Calculated properties

initially bare diamond(100), with symmetric dimers (2×1), after adsorbing 7.9 HCl per nm², 1.01 nm² cell by r2SCAN+rVV10 (remark: from a provisional projection; r2SCAN+rVV10's magnetism here may be an artefact) → ICOHP(Cl-C), mean for added Cl bonded to 1 C -8.17 eV, average Cl–C ICOBI of added Cl atoms coordinated to 1 C 0.96